Simulation summary

SiGe:Sb (F-43m, N_Sb = 2.2×10²⁰ cm⁻³, 0.926% of Si sites), ordered alloy, periodic array of neutral dopants, at the undoped r2SCAN lattice, no spin-orbit coupling
functional: TASK on r²SCAN geometries
remark: not checked against measurements
calculated undoped host band gap: 1.105 eV

Bi-doped Si (Fd-3m, 2.3×10²⁰ cm⁻³, 0.463 at.% substitutional Bi), periodic array of neutral dopants, at the undoped r2SCAN lattice, no spin-orbit coupling
functional: r²SCAN
remark: not checked against measurements
calculated undoped host band gap: 0.779 eV